DFT results

formula; space group; case; functional; result
ZrNbS4; P2/m; -; HSE06+D3(BJ); computed band gap 0.00 eV
HgAsP; C2; -; HSEsol; computed band gap 0.00 eV
Li4HF3; Pm-3m; -; r2SCAN meta-GGA; computed band gap 8.08 eV
Heusler TiRu2Si; -; -0.5% uniaxial strain along [110]; r2SCAN meta-GGA; "energy relative to the unstrained cell 0.425 meV/atom; uniaxial stress, positive in tension -1.810 GPa"